First-principles data

According to PBEsol+DMFT at 600 K, paramagnetic, MnHfO3 [R-3] (double counting: following, kelvin: 600) has a paramagnetic bandgap E_g calculated with DMFT of 4.7 eV, a maximum persistent local magnetic moment along one axis in the paramagnetic state (DMFT) of 4.9 μ_B and a largest instantaneous local magnetic moment along one axis from DMFT of 4.87 μ_B. At the r2SCAN+U level, KMn2O4 [P2_1] shows a magnetic moment of 0.0 μB per atom. At the r2SCAN level, CsAcHgTe3 [Cmcm] shows a magnetic moment of 0.0 μB per atom. At the r2SCAN+rVV10 level, Ca2YInSe4 [Cmmm] shows a magnetic moment of 0.0 μB per atom. At the r2SCAN+rVV10 level, Pb5I2F8 [R3m] shows an E_form of -2.2 eV per atom. At the r2SCAN+U level, CoRhF6 [P-1] shows a maximum on-site magnetic moment of 2.71 μ_B and a saturation magnetisation μ_0M_s of 0.48 T. At the r2SCAN+rVV10 level, Cu13Ti5Te11Se5 [P1] shows a theoretical E_g of 0.7 eV. According to HSE06, RbScO2 [R-3m] has a theoretical smallest valence-to-conduction band separation at the same k-point of 5.32 eV and a density of 4.61 g/cm³.